- Sn2ScKBr8 in #10: r2SCAN+rVV10 shifted to the HSE06 gap refractive index at 589 nm (along b) 2.19, refractive index at 589 nm (at 37° from a) 2.20, refractive index at 589 nm (at 39° from c) 2.28
- HoLiGe in #189: DFT-r2SCAN interband ε2 (3 eV) 16, interband ε2 (5 eV) 6.5
- ZnZrGe in #139: DFT-r2SCAN mean Bader basin volume (Zr) 15.2 Å³, mean Bader basin volume (Zn) 14.5 Å³, mean Bader basin volume (Ge) 22.4 Å³
- Fe4MoTa in #164: DFT-r2SCAN (remark: metallic, and in good metals electrons carry most of the heat) bulk over shear modulus 1.89, longitudinal sound speed 5.68 km/s, transverse sound speed 3.16 km/s, mean sound speed 3.52 km/s, Debye temperature 443 K, minimum lattice thermal conductivity 1.2 W/(m K)